Simulation summary

We ran DD-PBE0 on HSE06 geometries on the Y_{Al}-B_{Al} complex in w-AlN (charge -1, spin 1/2, about Cs symmetry, nucleus: Al with 4 N at 1.89 to 1.92 Å, 3.13 Å from the atom with the most spin, mean of 2 alike) (remark: the isotropic part lacks core polarization) and found that its isotropic ²⁷Al HFCC is 36.3 MHz and its axial part b of the aluminum-27 hyperfine interaction (A∥ = A_iso + 2b) is 1.95 MHz.